Calculated properties

compound; case; method; remark; result
Mo(110) (clean surface); ordered monolayer of the thiol C8H18S (R-SH → RS* + ½ H2, R = octyl), 4.77 molecules/nm², 1 per cell; rev-vdW-DF2; not checked against measurements; "energy change per molecule on reaction of the gas with the uncoated surface (negative if energy is released) -3.06 eV; ΔE_rxn per unit area (vs uncoated surface + gas, negative if exothermic) -14.6 eV/nm²; φ (uncoated substrate) 4.83 eV"
Cu(111) (clean surface); ordered monolayer of the phosphonic acid C18H39O3P (R-PO(OH)2 → RPO3H* + ½ H2, R = octadecyl), 3.64 molecules/nm², 1 per cell; BEEF-vdW on rev-vdW-DF2 geometries; not checked against measurements; "energy change per molecule on reaction of the gas with the uncoated surface (negative if energy is released) -1.87 eV; φ (uncoated substrate) 4.98 eV"